Computed values

Hf2SnSiO8 (space group I-4m2), biaxial ε_∥ = -2%, (100) plane by PBE -> mean electron effective mass 0.56 electron masses
AuCoSn2 (space group Pmma) by PET-OMat-S (machine-learned potential) -> shear modulus (Hill average) 34.14 GPa, Young's modulus (Hill average) 90.88 GPa